First-principles data

vdW-DF3-opt1 gives trigonal ZrTiNbN₃ in P3m1 a volume of 10.6 Å³ per atom.
PBEsol predicts that triclinic Zn₃CdSSe₂Te in P1 (remark: doubtful) has a mean electronic relative permittivity of 7.736 and a long-wavelength refractive index (mean over directions) of 2.781.